* Sc2B3N5 (R3m): PET-OMAD-S (machine-learned potential) V/N 8.8 Å³/atom